Simulation summary

An O atom (neighbours Zn at 1.88 Å (which has 4 O), Zn at 1.95 Å (5 O), In at 2.10 Å (5 O); 2.62 Å from the defect) at interstitial H (charge -1; as H on metal; nearest metals In at 1.8 Å, In at 2.5 Å, In at 2.9 Å, Zn at 3.3 Å and Zn at 3.5 Å) in amorphous multicomponent oxide with In, Ga and Zn cations in a mole ratio of 4:1:1 was studied in DFT (r2SCAN) (remark: such values missed their lab check; a learned potential made the glass; usually not the lowest form at this charge; includes a lasting rearrangement of the glass), where its oxygen-17 quadrupolar coupling C_Q equals 4.52 MHz and its EFG asymmetry parameter η equals 0.42.